C₄Nb₅Ti(111̄) slab in C2/m, monoclinic; DFT-r2SCAN; surface energy σ: 2.65 J m⁻²
Cd₃GaSr₂ in Cm, monoclinic; DFT-r2SCAN; volume: 27.6 Å³/atom
PtTl₃ in P6₃22, hexagonal; DFT-r2SCAN; volume: 28.3 Å³/atom
STi₃ in Cmcm, orthorhombic; RPBE (remark: −2.56 eV on another face); energy of adsorption of OH (GGA-RPBE): -1.95 eV